DFT results

r2SCAN+rVV10 gives molybdenum manganese arsenide (MoMn7As6) (Cm) a total magnetic moment per atom of 0.77 μB/atom.
r2SCAN+rVV10 gives SrTeSe2 (Aea2) a total magnetic moment per atom of 0.00 μB/atom.
r²SCAN predicts that yttrium copper silicide (YCu2Si) (P6_3/mmc) has a ΔHf of -0.47 eV per atom.
r2SCAN+rVV10 gives the MgLi5SbTe2(010) surface (Imm2) a surface energy per unit area of 0.38 J m⁻².